First-principles data

Formula & Case & Functional & Result \\
\hline
CH$_{3}$CH$_{2}$CH adsorbed on the Co(0001) surface & - & rev-vdW-DF2 & shortest bond from adsorbate C to surface Co 1.95 Å; shortest bond from adsorbate H to surface Co 1.65 Å; longest C-H bond length within the adsorbate 1.21 Å; longest C-C bond length within the adsorbate 1.53 Å \\
CH$_{2}$NCCH on the mixed aluminum/cobalt-terminated CoAl (110) surface & - & rev-vdW-DF2 & shortest bond from adsorbate C to surface Co 1.88 Å; shortest bond from adsorbate C to surface Al 2.17 Å; shortest bond from adsorbate N to surface Al 2.20 Å; longest C-H bond length within the adsorbate 1.11 Å; C-C bond length within the adsorbate 1.41 Å; longest C-N bond length within the adsorbate 1.44 Å \\
CO2 adsorbed on bare CoSi2(111), ending in a Si-Co-Si trilayer & coverage 0.91 per nm², intact & r2SCAN+rVV10 & shortest bond from adsorbate C to surface Co 1.85 Å; shortest bond from adsorbate O to surface Si 1.80 Å; largest change in C-O bond length on adsorption 0.145 Å \\
COH on the mixed cobalt/silicon-terminated CoSi (100) surface & - & rev-vdW-DF2 & shortest bond from adsorbate C to surface Co 1.79 Å; shortest bond from adsorbate C to surface Si 1.87 Å; C-O bond length within the adsorbate 1.32 Å; O-H bond length within the adsorbate 0.98 Å \\